First-principles data

According to rev-vdW-DF2//r2SCAN+rVV10, the etch step *MoOCl2 + *Cl → MoOCl3(g) (the Mo is an adatom, and takes Cl from the terrace) on Mo(110) with its terrace covered by 0.9 Cl per nm² (1.12 nm² cell) (remark: not checked against measurements; a structure isn't fully relaxed; the open-shell product is less sure) has an energy to desorb the gaseous product from its lowest-energy adsorbed form found of 5.22 eV.
According to r2SCAN+rVV10, the reaction O-H* + Mn(EtCp)2 → O-Mn(EtCp)* + EtCpH (first ligand exchange) on α-cristobalite SiO2(101) with single silanols (one OH per surface Si) at 4.9 per nm² (1.63 nm² cell) (remark: not checked against measurements) has an energy needed to release the adsorbed product into the gas phase of 1.12 eV.
At the ωB97M-V//r2SCAN+rVV10 with a CCSD(T) cluster correction level, the reaction N-H* + SiMe3(NEt2) → N-SiMe3* + HNEt2 (first ligand exchange) on β-Si3N4(0001) surface with 6.0 NH2/nm² and 6.0 NH/nm² (1.50 nm² cell) (remark: not checked against measurements; includes a rearrangement after desorption; the by-product is still bonded) shows an energy needed to release the adsorbed product into the gas phase of -1.42 eV.
According to r2SCAN+rVV10, the etch step *RuF4 + *F → RuF5(g) (the Ru is an adatom, and takes F from the terrace) on Ru(0001) with its terrace covered by 8.9 F per nm² (1.01 nm² cell) (remark: not checked against measurements; its electronic state is in doubt; the open-shell product is less sure) has an energy to desorb the gaseous product from its lowest-energy adsorbed form found of 3.87 eV.